Computed values

WV2Ge2Si4 [C222, no. 21] by r2SCAN → density of states N(E) averaged over approximately EF ± 0.2 eV 0.400 states/eV per atom
Zn3CaO4 [P-4m2, no. 115] by PBEsol → mean atomic volume 12.9 Å³/atom
RbCsBr2F2 [I4mm, no. 107], at 2 GPa by optPBE-vdW → mean atomic volume 27.4 Å³/atom
Bi4AgNi [P4/mmm, no. 123] by HSE06 → density of states N(E) averaged over approximately EF ± 0.2 eV 0.376 states/eV per atom
zinc-blende MgSe by r2SCAN → mean atomic volume 26.2 Å³/atom
GaInZnTe2Se2 [C2, no. 5] by PBEsol+U+D3(BJ)-ATM (remark: doubtful) → εs 13.2
AgK2OI [P4/mmm, no. 123] by r2SCAN → calculated minimum direct band gap 2.630 eV
VTiN [P4/nmm, no. 129] by HISS → lowest zone-center optical phonon frequency (negative if imaginary) 205.8 cm⁻¹
YLu3C2F4 [Cm] by LC-ωPBE → calculated E_gap 6.51 eV
CuAgCaSi2 [I-4m2, no. 119] by r2SCAN → length of lattice vector a 4.148 Å, lattice constant c 10.22 Å, volumetric mass density 5.054 g/cm³, average nearest-neighbor distance 2.557 Å, shortest Ca–X distance (X in the first shell) 3.153 Å, longest center-to-vertex distance in the Ca coordination polyhedron 3.291 Å
InAlSb2 [R3m] by DD-r2SCANH → calculated E_gap 1.10 eV
SnCdSTe [Cm, no. 8] by PBEsol → orientationally averaged effective hole mass (harmonic average) 1.071 m_e